With PBE+D3(BJ), we obtain for a freestanding sheet of bulk Janus 3R-MoSSe (1-layer) (remark: doubtful) a conduction-band effective mass of 0.55 m_e.
Calculations on the B2NP (11-20) surface (R3m) (5.8 Å slab) with rSCAN (remark: doubtful: it includes the strain energy of another functional's geometry) yield a surface energy γ of -0.07 J/m².
Calculations on the (11-20) surface of WN2 (P63/mmc) (4.4 Å film) with DFT (PBE) yield a mean nearest-neighbor separation of 1.541 Å, a slab thickness between the outermost nuclei of 2.909 Å and a minimum nearest-neighbour distance of 1.313 Å.
Calculations on Ge3Si3N8 (R-3m) with HSE06@PBE yield a calculated maximum gap around the Fermi energy of 3.756 eV and a calculated energy gap between occupied and unoccupied states of 3.756 eV.
Calculations on the zinc-blende CdSe (110) surface (F-43m) (11.0 Å slab) with DFT (PBE) yield an electron affinity χ of 4.47 eV. In the lab, CdSe (wurtzite, P63mc) shows an electron affinity of 4.95 eV (300 K).
With optB88-vdW, we obtain for the rubidium sodium sulfide RbNaS3 (Cmc21) a ΔHf of -1.05 eV/atom.
With SevenNet-l3i5 (machine-learned potential), we obtain for HfZrGe2O8 (I-4) an arithmetic mean of the Voigt and Reuss shear moduli of 83.80 GPa, an aggregate Young's modulus Y (VRH) of 222.1 GPa, an elastic stiffness c11 of 376.3 GPa, an elastic stiffness c12 of 169.1 GPa, an elastic stiffness c13 of 137.8 GPa and an elastic stiffness c33 of 290.1 GPa.
With vdW-DF, we obtain for the Sb(Te) defect in ordered SnS1.5Te0.5 (P3m1) (1 out of 4) an average DOS within approximately ±0.4 eV of the Fermi level of 0.251 states/eV per atom.